Computed values

| Crystal | Space group | Case | Theory | Thermoelectric power (TEP) at 300 K with doping of 1e+18 per cubic centimetre [uV/K] | Thermoelectric power (TEP) at 300 K with doping of 1e+19 per cubic centimetre [uV/K] | Thermoelectric power (TEP) at 300 K with doping of 1e+20 per cubic centimetre [uV/K] | Thermoelectric power (TEP) at 300 K with doping of 1e+21 per cubic centimetre [uV/K] |
|---|---|---|---|---|---|---|---|
| rhombohedral In6MoO12 | R-3, no. 148 | electrons in the conduction band | HSE06 + SOC | -721 | -523 | -326 | -139 |
| triclinic MgGaAlTe3Se | P1, no. 1 | electrons in the conduction band | HSE06 + SOC | -382 | -198 | -82 | -32 |